Simulation summary

| formula | space group | case | theory | remark | average electron effective mass [m_0] |
|---|---|---|---|---|---|
| Sn4S5Se3 | Pm | - | LDA | doubtful | 0.45 |
| Nb2O5 | P21/m | 2D sheet, 2 ML | PBE | - | 0.71 |
| GeSb2Se4 | R3m | - | rev-vdW-DF2 | doubtful: the gap is so narrow that the bands may be inverted | 0.15 |
| 1T-SnSe2 | P-3m1 | sheet, 5 layers | PBE+D3(BJ) | - | 0.33 |
| PbCdSSe | R3m | - | PBEsol | - | 0.21 |
| MgZnSe2 | P63mc | - | rVV10 | - | 0.12 |
| In4GaP4As | Cm | - | PBE+D3(BJ) | - | 0.06 |
| Bi4Sb4S6Te3Se3 | Pm | - | PBE+D3(BJ) | doubtful: the gap is so narrow that the bands may be inverted | 0.19 |
| GeCSi10 | Cm | - | PBE | - | 0.31 |
| Ga2InAl2N5 | Cm | - | r2SCAN | doubtful | 0.32 |
| Al3PAs2 | I-4m2 | - | revPBE | doubtful | 0.33 |
| BaSrHfSnO6 | I-4 | - | PBE | - | 0.38 |
| BiSb5Te9 | Cm | sheet, 2 layers | r2SCAN+D3(BJ) | - | 0.10 |
| Bi2Te3 | R-3m | sheet, 2 layers | vdW-DF-cx | - | 0.09 |
| NiO8ICl | R3 | sheet, 1 layer | r2SCAN+rVV10 | - | 0.66 |
| CsRb7O4 | P-43m | - | PBEsol | - | 0.34 |